| Crystal | Theory | Net Bader charge on the adsorbate [e] | Work function change on adsorption (one adsorbate per 1.02 nm²) [eV] | Highest harmonic wavenumber of the adsorbate [cm-1] |
|---|---|---|---|---|
| RuF adsorbate on Ru(0001) | rev-vdW-DF2 | -0.16 | 0.55 | 618 |